Simulation summary

r2SCAN+SOC run on Ti2PtCuAl2 in #187 finished: volume = 14.9 Å³ per atom